First-principles data

compound  system  functional  remark  adsorption energy (negative if bound) [eV]
H2O adsorbed on α-cristobalite SiO2(101) with 4.9 F per nm²  coverage 0.61 per nm², intact  RPA@PBEsol//r2SCAN+rVV10  not checked against measurements  -0.23